Calculated properties

r2SCAN gives an In atom (neighbours O at 2.14, 2.17, 2.19, 2.19, 2.20 and 2.32 Å; nearest metal Zn at 3.10 Å; 4.38 Å from the defect) at interstitial H (charge 0; as H on metal; nearest metals Zn at 1.7 Å, Zn at 1.9 Å, Zn at 2.5 Å, Zn at 3.1 Å and Zn at 3.1 Å) in amorphous In-Zn oxide (In:Zn = 1:1) (remark: a learned potential made the glass; the structure isn't a minimum in HSE06; this method's Ga and In couplings were 30 to 70% too small in two measured radicals; the isotropic part lacks core polarization; this form is never the stable one in HSE06) an isotropic ¹¹⁵In HFCC of -23.4 MHz, a principal value of A(¹¹⁵In) with the smallest magnitude of -21.4 MHz, a ¹¹⁵In hyperfine coupling tensor principal component (intermediate in magnitude) of -24.1 MHz and a principal value of A(¹¹⁵In) with the largest magnitude of -24.7 MHz.
r2SCAN predicts that an In atom (neighbours O at 2.12, 2.13, 2.14, 2.15 and 2.18 Å; nearest metal In at 2.99 Å; 2.16 Å from the defect) with the most spin in its sphere at an O vacancy (charge +1; the missing O was bonded to 4 In; nearest metals In at 2.2 Å, In at 2.3 Å, In at 2.5 Å, In at 2.7 Å and Ga at 3.3 Å) in amorphous 4:1:1 indium-gallium-zinc oxide (remark: not checked against measurements; a learned potential made the glass; it may ionize in a larger cell; this method's Ga and In couplings were 30 to 70% too small in two measured radicals; the isotropic part lacks core polarization; this form is never the stable one in HSE06) has an isotropic ¹¹⁵In HFCC of 1280 MHz, a principal value of A(¹¹⁵In) with the smallest magnitude of 1236 MHz, a ¹¹⁵In hyperfine coupling tensor principal component (intermediate in magnitude) of 1238 MHz and a principal value of A(¹¹⁵In) with the largest magnitude of 1365 MHz.
r2SCAN gives an In atom (neighbours O at 2.07, 2.10, 2.10, 2.29, 2.32 and 2.55 Å; nearest metal Ga at 3.18 Å; 4.02 Å from the defect) at an O vacancy (charge +1; the missing O was bonded to 3 Ga; nearest metals Ga at 1.8 Å, Ga at 2.0 Å, Ga at 2.5 Å, In at 3.4 Å and Ga at 3.9 Å) in amorphous In-Ga mixed oxide with a molar In-to-Ga ratio of 1:1 (remark: not checked against measurements; a learned potential made the glass; it may ionize in a larger cell; this method's Ga and In couplings were 30 to 70% too small in two measured radicals; the isotropic part lacks core polarization; this form is never the stable one in HSE06) an isotropic ¹¹⁵In HFCC of 172 MHz, a principal value of A(¹¹⁵In) with the smallest magnitude of 167 MHz, a ¹¹⁵In hyperfine coupling tensor principal component (intermediate in magnitude) of 168 MHz and a principal value of A(¹¹⁵In) with the largest magnitude of 181 MHz.
HSE06 on r²SCAN geometries predicts that an In atom (neighbours O at 2.13, 2.17, 2.17, 2.21, 2.21 and 2.24 Å; nearest metal Zn at 3.13 Å; 4.57 Å from the defect) at interstitial H (charge 0; as H on metal; nearest metals Zn at 1.7 Å, In at 2.3 Å, Zn at 2.4 Å, Zn at 2.6 Å and In at 3.2 Å) in amorphous In-Zn mixed oxide with a molar In-to-Zn ratio of 2:1 (remark: a learned potential made the glass; the structure isn't a minimum in HSE06; this method's Ga and In couplings were 30 to 70% too small in two measured radicals; the isotropic part lacks core polarization; this form is never the stable one in HSE06) has an isotropic ¹¹⁵In HFCC of -36.9 MHz, a principal value of A(¹¹⁵In) with the smallest magnitude of -29.0 MHz, a ¹¹⁵In hyperfine coupling tensor principal component (intermediate in magnitude) of -40.5 MHz and a principal value of A(¹¹⁵In) with the largest magnitude of -41.1 MHz.
r2SCAN gives an In atom (neighbours O at 2.05, 2.07, 2.10, 2.28 and 2.48 Å; nearest metal Zn at 3.26 Å; 3.89 Å from the defect) at an O vacancy (charge +1; the missing O was bonded to 1 Ga and 3 Zn; nearest metals Zn at 1.8 Å, Zn at 1.9 Å, Zn at 2.6 Å, Ga at 3.0 Å and In at 3.4 Å) in a-InGaZnO4 (remark: not checked against measurements; a learned potential made the glass; this method's Ga and In couplings were 30 to 70% too small in two measured radicals; the isotropic part lacks core polarization; this form is never the stable one in HSE06) an isotropic ¹¹⁵In HFCC of 54.6 MHz, a principal value of A(¹¹⁵In) with the smallest magnitude of 53.2 MHz, a ¹¹⁵In hyperfine coupling tensor principal component (intermediate in magnitude) of 54.2 MHz and a principal value of A(¹¹⁵In) with the largest magnitude of 56.2 MHz.
HSE06 on r²SCAN geometries gives an In atom (neighbours O at 2.07, 2.10, 2.12, 2.21 and 2.27 Å; nearest metal Zn at 2.98 Å; 4.36 Å from the defect) at interstitial H (charge 0; as H on metal; nearest metals Zn at 1.7 Å, Zn at 1.8 Å, Zn at 2.9 Å, Zn at 3.2 Å and Zn at 3.2 Å) in amorphous In-Zn oxide (In:Zn = 1:5) (remark: a learned potential made the glass; this method's Ga and In couplings were 30 to 70% too small in two measured radicals; the isotropic part lacks core polarization; this form is never the stable one in HSE06) an isotropic ¹¹⁵In HFCC of -33.2 MHz, a principal value of A(¹¹⁵In) with the smallest magnitude of -31.3 MHz, a ¹¹⁵In hyperfine coupling tensor principal component (intermediate in magnitude) of -33.6 MHz and a principal value of A(¹¹⁵In) with the largest magnitude of -34.5 MHz.
HSE06 on r²SCAN geometries gives an In atom (neighbours O at 2.09, 2.09, 2.14, 2.25 and 2.41 Å; nearest metal Ga at 3.13 Å; 4.89 Å from the defect) at an O vacancy (charge +1; the missing O was bonded to 3 Ga; nearest metals Ga at 1.8 Å, Ga at 2.0 Å, Ga at 2.2 Å, Zn at 2.9 Å and Ga at 2.9 Å) in amorphous 1:4:1 indium-gallium-zinc oxide (remark: not checked against measurements; a learned potential made the glass; it may ionize in a larger cell; this method's Ga and In couplings were 30 to 70% too small in two measured radicals; the isotropic part lacks core polarization; this form is never the stable one in HSE06) an isotropic ¹¹⁵In HFCC of 77.0 MHz, a principal value of A(¹¹⁵In) with the smallest magnitude of 76.0 MHz, a ¹¹⁵In hyperfine coupling tensor principal component (intermediate in magnitude) of 76.0 MHz and a principal value of A(¹¹⁵In) with the largest magnitude of 78.0 MHz.
LAK on r²SCAN geometries gives an In atom (neighbours O at 2.06, 2.09, 2.16, 2.22 and 2.28 Å; nearest metal Zn at 3.01 Å; 4.7 Å from the defect) at an O vacancy (charge +1; the missing O was bonded to 2 Ga and 1 Zn; nearest metals Ga at 1.9 Å, Zn at 2.0 Å, Ga at 2.2 Å, Ga at 3.7 Å and Zn at 3.9 Å) in amorphous 1:3:2 indium-gallium-zinc oxide (remark: not checked against measurements; a learned potential made the glass; the isotropic part lacks core polarization; this form is never the stable one in HSE06) an isotropic ¹¹⁵In HFCC of 29.3 MHz, a principal value of A(¹¹⁵In) with the smallest magnitude of 27.1 MHz, a ¹¹⁵In hyperfine coupling tensor principal component (intermediate in magnitude) of 27.6 MHz and a principal value of A(¹¹⁵In) with the largest magnitude of 33.2 MHz.
HSE06 on r²SCAN geometries gives an In atom (neighbours O at 2.09, 2.13, 2.14, 2.20 and 2.27 Å; nearest metal Zn at 3.22 Å; 3.78 Å from the defect) at an O vacancy (charge +1; the missing O was bonded to 3 In and 1 Ga; nearest metals In at 2.4 Å, In at 2.4 Å, In at 2.6 Å, Ga at 2.9 Å and Zn at 3.1 Å) in amorphous In-Ga-Zn oxide (In:Ga:Zn = 1:2:1) (remark: not checked against measurements; a learned potential made the glass; it may ionize in a larger cell; this method's Ga and In couplings were 30 to 70% too small in two measured radicals; the isotropic part lacks core polarization; this form is never the stable one in HSE06) an isotropic ¹¹⁵In HFCC of 106 MHz, a principal value of A(¹¹⁵In) with the smallest magnitude of 105 MHz, a ¹¹⁵In hyperfine coupling tensor principal component (intermediate in magnitude) of 106 MHz and a principal value of A(¹¹⁵In) with the largest magnitude of 107 MHz.
LAK on r²SCAN geometries predicts that an In atom (neighbours O at 2.10, 2.17, 2.24, 2.24, 2.25 and 2.40 Å; nearest metal Ga at 3.06 Å; 4.6 Å from the defect) at an O vacancy (charge +1; the missing O was bonded to 3 In and 1 Ga; nearest metals Ga at 1.8 Å, In at 2.3 Å, In at 2.6 Å, In at 2.7 Å and In at 3.7 Å) in amorphous 3:2:1 indium-gallium-zinc oxide (remark: not checked against measurements; a learned potential made the glass; the isotropic part lacks core polarization; this form is never the stable one in HSE06) has an isotropic ¹¹⁵In HFCC of 86.0 MHz, a principal value of A(¹¹⁵In) with the smallest magnitude of 84.0 MHz, a ¹¹⁵In hyperfine coupling tensor principal component (intermediate in magnitude) of 84.0 MHz and a principal value of A(¹¹⁵In) with the largest magnitude of 90.0 MHz.
LAK on r²SCAN geometries predicts that an In atom (neighbours O at 2.13, 2.16, 2.16, 2.20, 2.24 and 2.25 Å; nearest metal Ga at 2.90 Å; 2.87 Å from the defect) at interstitial H (charge 0; as H on metal; nearest metals Zn at 1.7 Å, In at 2.7 Å, In at 2.9 Å, Zn at 2.9 Å and In at 3.5 Å) in amorphous 5:1:3 indium-gallium-zinc oxide (remark: a learned potential made the glass; the structure isn't a minimum in HSE06; the isotropic part lacks core polarization; this form is never the stable one in HSE06) has an isotropic ¹¹⁵In HFCC of -45.3 MHz, a principal value of A(¹¹⁵In) with the smallest magnitude of -43.9 MHz, a ¹¹⁵In hyperfine coupling tensor principal component (intermediate in magnitude) of -45.7 MHz and a principal value of A(¹¹⁵In) with the largest magnitude of -46.4 MHz.
HSE06 on r²SCAN geometries gives an In atom (neighbours O at 2.10, 2.11, 2.11, 2.14 and 2.21 Å; nearest metal Ga at 3.06 Å; 2.36 Å from the defect) at an O vacancy (charge +1; the missing O was bonded to 4 In; nearest metals In at 2.1 Å, In at 2.2 Å, In at 2.4 Å, In at 2.5 Å and Ga at 3.4 Å) in amorphous In-Ga mixed oxide with a molar In-to-Ga ratio of 2:1 (remark: not checked against measurements; a learned potential made the glass; it may ionize in a larger cell; this method's Ga and In couplings were 30 to 70% too small in two measured radicals; the isotropic part lacks core polarization; this form is never the stable one in HSE06) an isotropic ¹¹⁵In HFCC of 464 MHz, a principal value of A(¹¹⁵In) with the smallest magnitude of 452 MHz, a ¹¹⁵In hyperfine coupling tensor principal component (intermediate in magnitude) of 454 MHz and a principal value of A(¹¹⁵In) with the largest magnitude of 486 MHz.
LAK on r²SCAN geometries predicts that an In atom (neighbours O at 2.04, 2.14, 2.22 and 2.23 Å; nearest metal Ga at 3.17 Å; 1.97 Å from the defect) with the most spin in its sphere at an O vacancy (charge +1; the missing O was bonded to 4 In; nearest metals In at 2.0 Å, In at 2.3 Å, In at 2.6 Å, In at 3.4 Å and In at 3.9 Å) in amorphous In-Ga mixed oxide with a molar In-to-Ga ratio of 3:1 (remark: not checked against measurements; a learned potential made the glass; it may ionize in a larger cell; the isotropic part lacks core polarization; this form is never the stable one in HSE06) has an isotropic ¹¹⁵In HFCC of 1999 MHz, a principal value of A(¹¹⁵In) with the smallest magnitude of 1928 MHz, a ¹¹⁵In hyperfine coupling tensor principal component (intermediate in magnitude) of 1930 MHz and a principal value of A(¹¹⁵In) with the largest magnitude of 2139 MHz.
HSE06 on r²SCAN geometries predicts that an In atom (neighbours O at 2.12, 2.13, 2.15, 2.19 and 2.37 Å; nearest metal In at 3.38 Å; 2.23 Å from the defect) at an O vacancy (charge +1; the missing O was bonded to 3 In; nearest metals In at 1.7 Å, In at 2.2 Å, In at 2.3 Å, In at 3.2 Å and In at 3.6 Å) in amorphous 10:1:1 indium-gallium-zinc oxide (remark: not checked against measurements; a learned potential made the glass; this method's Ga and In couplings were 30 to 70% too small in two measured radicals; the isotropic part lacks core polarization; this form is never the stable one in HSE06) has an isotropic ¹¹⁵In HFCC of 237 MHz, a principal value of A(¹¹⁵In) with the smallest magnitude of 219 MHz, a ¹¹⁵In hyperfine coupling tensor principal component (intermediate in magnitude) of 220 MHz and a principal value of A(¹¹⁵In) with the largest magnitude of 273 MHz.
r2SCAN predicts that an In atom (neighbours O at 2.11, 2.15, 2.15 and 2.24 Å; nearest metal Ga at 3.08 Å; 2.11 Å from the defect) with the most spin in its sphere at an O vacancy (charge +1; the missing O was bonded to 1 In and 3 Ga; nearest metals Ga at 2.1 Å, In at 2.1 Å, Ga at 2.2 Å, Ga at 2.4 Å and Ga at 3.2 Å) in amorphous In-Ga mixed oxide with a molar In-to-Ga ratio of 1:2 (remark: not checked against measurements; a learned potential made the glass; it may ionize in a larger cell; this method's Ga and In couplings were 30 to 70% too small in two measured radicals; the isotropic part lacks core polarization; this form is never the stable one in HSE06) has an isotropic ¹¹⁵In HFCC of 4195 MHz, a principal value of A(¹¹⁵In) with the smallest magnitude of 4125 MHz, a ¹¹⁵In hyperfine coupling tensor principal component (intermediate in magnitude) of 4127 MHz and a principal value of A(¹¹⁵In) with the largest magnitude of 4333 MHz.
LAK on r²SCAN geometries gives an In atom (neighbours O at 2.06, 2.07, 2.08, 2.17 and 2.23 Å; nearest metal Ga at 3.05 Å; 2.83 Å from the defect) at an O vacancy holding two H (charge +1; as two H on metals; the missing O was bonded to 1 In and 3 Zn; nearest metals Zn at 1.8 Å, Zn at 2.1 Å, In at 2.1 Å, Zn at 2.6 Å and Zn at 3.5 Å) in amorphous In-Ga-Zn oxide (In:Ga:Zn = 1:1:2) (remark: a learned potential made the glass; the isotropic part lacks core polarization; this form is never the stable one in HSE06) an isotropic ¹¹⁵In HFCC of -42.5 MHz, a principal value of A(¹¹⁵In) with the smallest magnitude of -41.4 MHz, a ¹¹⁵In hyperfine coupling tensor principal component (intermediate in magnitude) of -42.3 MHz and a principal value of A(¹¹⁵In) with the largest magnitude of -43.7 MHz.
HSE06 on r²SCAN geometries gives an In atom (neighbours O at 2.08, 2.11, 2.14, 2.16 and 2.27 Å; nearest metal Ga at 3.04 Å; 2.88 Å from the defect) at interstitial H (charge 0; as H on metal; nearest metals Zn at 1.7 Å, Zn at 2.0 Å, In at 2.9 Å, In at 3.0 Å and In at 3.2 Å) in amorphous In-Ga-Zn oxide (In:Ga:Zn = 3:1:1) (remark: a learned potential made the glass; the structure isn't a minimum in HSE06; this method's Ga and In couplings were 30 to 70% too small in two measured radicals; the isotropic part lacks core polarization; this form is never the stable one in HSE06) an isotropic ¹¹⁵In HFCC of -46.3 MHz, a principal value of A(¹¹⁵In) with the smallest magnitude of -44.8 MHz, a ¹¹⁵In hyperfine coupling tensor principal component (intermediate in magnitude) of -45.8 MHz and a principal value of A(¹¹⁵In) with the largest magnitude of -48.2 MHz.
HSE06 on r²SCAN geometries predicts that an In atom (neighbours O at 2.04, 2.08, 2.12, 2.20 and 2.24 Å; nearest metal In at 3.02 Å; 3.03 Å from the defect) at interstitial H (charge 0; as H on metal; nearest metals Zn at 1.7 Å, Zn at 1.7 Å, In at 3.0 Å, Ga at 3.3 Å and Zn at 3.7 Å) in amorphous 5:1:6 indium-gallium-zinc oxide (remark: a learned potential made the glass; the structure isn't a minimum in HSE06; this method's Ga and In couplings were 30 to 70% too small in two measured radicals; the isotropic part lacks core polarization; this form is never the stable one in HSE06) has an isotropic ¹¹⁵In HFCC of -39.5 MHz, a principal value of A(¹¹⁵In) with the smallest magnitude of -39.2 MHz, a ¹¹⁵In hyperfine coupling tensor principal component (intermediate in magnitude) of -39.3 MHz and a principal value of A(¹¹⁵In) with the largest magnitude of -40.1 MHz.
r2SCAN predicts that an In atom (neighbours O at 2.09, 2.10, 2.16 and 2.18 Å; nearest metal In at 3.31 Å; 1.98 Å from the defect) with the most spin in its sphere at an O vacancy (charge +1; the missing O was bonded to 4 In; nearest metals In at 2.0 Å, In at 2.2 Å, In at 2.3 Å, In at 2.7 Å and In at 3.4 Å) in amorphous In2O3 (remark: not checked against measurements; a learned potential made the glass; it may ionize in a larger cell; this method's Ga and In couplings were 30 to 70% too small in two measured radicals; the isotropic part lacks core polarization; this form is never the stable one in HSE06) has an isotropic ¹¹⁵In HFCC of 1735 MHz, a principal value of A(¹¹⁵In) with the smallest magnitude of 1683 MHz, a ¹¹⁵In hyperfine coupling tensor principal component (intermediate in magnitude) of 1689 MHz and a principal value of A(¹¹⁵In) with the largest magnitude of 1833 MHz.
r2SCAN gives an In atom (neighbours O at 2.05, 2.12, 2.19 and 2.24 Å; H at 1.89 and 1.94 Å; nearest metal Zn at 2.96 Å; 1.83 Å from the defect) at an O vacancy holding two H (charge +1; as two H on metals; the missing O was bonded to 1 In, 1 Ga and 2 Zn; nearest metals In at 1.8 Å, Zn at 2.2 Å, Zn at 2.2 Å, Ga at 2.3 Å and Zn at 3.5 Å) in amorphous 2:1:1 indium-gallium-zinc oxide (remark: a learned potential made the glass; the structure isn't a minimum in HSE06; this method's Ga and In couplings were 30 to 70% too small in two measured radicals; the isotropic part lacks core polarization; this form is never the stable one in HSE06) an isotropic ¹¹⁵In HFCC of -381 MHz, a principal value of A(¹¹⁵In) with the smallest magnitude of -360 MHz, a ¹¹⁵In hyperfine coupling tensor principal component (intermediate in magnitude) of -387 MHz and a principal value of A(¹¹⁵In) with the largest magnitude of -396 MHz.
HSE06 on r²SCAN geometries gives an In atom (neighbours O at 2.12, 2.15, 2.17, 2.20 and 2.25 Å; nearest metal Ga at 3.00 Å; 2.13 Å from the defect) at an O vacancy (charge +1; the missing O was bonded to 1 In, 1 Ga and 1 Zn; nearest metals Ga at 1.7 Å, In at 2.1 Å, Zn at 2.4 Å, In at 3.5 Å and In at 3.5 Å) in amorphous 1:1:4 indium-gallium-zinc oxide (remark: not checked against measurements; a learned potential made the glass; it may ionize in a larger cell; this method's Ga and In couplings were 30 to 70% too small in two measured radicals; the isotropic part lacks core polarization; this form is never the stable one in HSE06) an isotropic ¹¹⁵In HFCC of 651 MHz, a principal value of A(¹¹⁵In) with the smallest magnitude of 628 MHz, a ¹¹⁵In hyperfine coupling tensor principal component (intermediate in magnitude) of 629 MHz and a principal value of A(¹¹⁵In) with the largest magnitude of 695 MHz.
LAK on r²SCAN geometries predicts that an In atom (neighbours O at 2.07, 2.10, 2.11, 2.12 and 2.20 Å; nearest metal Ga at 3.11 Å; 5.01 Å from the defect) at an O vacancy (charge +1; the missing O was bonded to 3 In; nearest metals In at 1.7 Å, In at 2.2 Å, In at 2.3 Å, Ga at 3.1 Å and Zn at 3.4 Å) in amorphous 2:3:1 indium-gallium-zinc oxide (remark: not checked against measurements; a learned potential made the glass; the isotropic part lacks core polarization; this form is never the stable one in HSE06) has an isotropic ¹¹⁵In HFCC of 121 MHz, a principal value of A(¹¹⁵In) with the smallest magnitude of 116 MHz, a ¹¹⁵In hyperfine coupling tensor principal component (intermediate in magnitude) of 117 MHz and a principal value of A(¹¹⁵In) with the largest magnitude of 129 MHz.
r2SCAN gives an In atom (neighbours O at 2.12, 2.13, 2.18, 2.24, 2.25 and 2.33 Å; nearest metal Zn at 2.94 Å; 4.27 Å from the defect) at an O vacancy (charge +1; the missing O was bonded to 1 Ga and 3 Zn; nearest metals Ga at 1.7 Å, Zn at 2.1 Å, Zn at 2.4 Å, Zn at 2.7 Å and Zn at 3.3 Å) in amorphous 1:3:6 indium-gallium-zinc oxide (remark: not checked against measurements; a learned potential made the glass; this method's Ga and In couplings were 30 to 70% too small in two measured radicals; the isotropic part lacks core polarization; this form is never the stable one in HSE06) an isotropic ¹¹⁵In HFCC of 119 MHz, a principal value of A(¹¹⁵In) with the smallest magnitude of 116 MHz, a ¹¹⁵In hyperfine coupling tensor principal component (intermediate in magnitude) of 117 MHz and a principal value of A(¹¹⁵In) with the largest magnitude of 124 MHz.
r2SCAN predicts that an In atom (neighbours O at 2.12, 2.13, 2.13, 2.16 and 2.18 Å; nearest metal Zn at 3.13 Å; 4.85 Å from the defect) at an O vacancy (charge +1; the missing O was bonded to 3 In and 1 Zn; nearest metals Zn at 1.9 Å, In at 2.1 Å, In at 2.6 Å, In at 2.6 Å and In at 3.2 Å) in amorphous 2:1:3 indium-gallium-zinc oxide (remark: not checked against measurements; a learned potential made the glass; it may ionize in a larger cell; this method's Ga and In couplings were 30 to 70% too small in two measured radicals; the isotropic part lacks core polarization; this form is never the stable one in HSE06) has an isotropic ¹¹⁵In HFCC of 79.8 MHz, a principal value of A(¹¹⁵In) with the smallest magnitude of 77.1 MHz, a ¹¹⁵In hyperfine coupling tensor principal component (intermediate in magnitude) of 77.5 MHz and a principal value of A(¹¹⁵In) with the largest magnitude of 84.7 MHz.